{"formula": "second intermediate in the cleavage of the Ge–Si bond of the SiGe cluster model Ge(SiH3)(OH)2-SiH3 by HF2⁻ in aqueous solution", "case": "6 further explicit waters, etchant at 1 mol/L, associative path; at this point: with the bond broken and a new group on the center", "xc": "ωB97M-V/SMD//B3LYP-D4", "central Ge atomic charge (IAO) [e]": 1.37, "leaving-silicon IAO charge [e]": -0.27, "Wiberg bond index (WBI) for the new Ge-F bond": 0.59}